Ga-O bond scission in Ga(OH)2(H2O)-OSi(OH)3 (Ga silicate cluster model) by H2O2 in water without O-O bond cleavage, 3 added explicit waters, c(etchant) = 1 mol/L, via initial addition of the new group to the metal by ωB97M-V/C-PCM//B3LYP-D4 (remark: this method missed its lab check; the change with temperature is unreliable; the metal has fewer neighbors than in many solids, so may react far more easily than its film; the metal may hold too few waters; ωB97M-V's barriers on metals are below measured ones; forms with a further bridge, which can be much lower, were left out) => decadic logarithm of the Eyring–Polanyi rate per bond in s⁻¹ at 80 °C with etchant at 1 mol dm⁻³ 6.1
transition state for N diffusion into Sc-terminated ScSi(010), axes c < a < b, the most weakly bound atom of an adsorbed layer of 10.3 N atoms/nm² (6 per cell), with the others left on the surface, between its most stable site up to 2.15 Å deep and that 2.15 to 4.3 Å deep by rev-vdW-DF2 => Δz of N from the topmost clean-surface atoms (positive outward) -1.79 Å, distance from the nitrogen atom to its nearest silicon neighbor 1.81 Å, distance from the nitrogen atom to its nearest scandium neighbor 2.15 Å, nearest-neighbor N–N distance between this atom and the rest of the layer 3.16 Å, Bader net atomic charge Q(N) -2.07 e
zinc-blende InP [F-43m], P on In's site next to interstitial H, charge +1, atom: P with 3 P at 2.26 Å, part of the defect by DFT (r2SCAN) => QTAIM atomic charge of P in the ground state 0.05 e, Δq_Bader(P) relative to the pristine bulk 0.87 e
(110) CuBr surface, reaction Cu* + Br* + pyridine(g) → Cu vacancy + CuBr(py)(g) (py = pyridine) at a top Cu atom (originally bonded to 3 Br), in-plane supercell area: 1.78 nm2 by rev-vdW-DF2//r²SCAN+rVV10 (remark: not checked against measurements; the whole slab distorted, so it may not be the real surface) => net reaction energy per atom removed 0.46 eV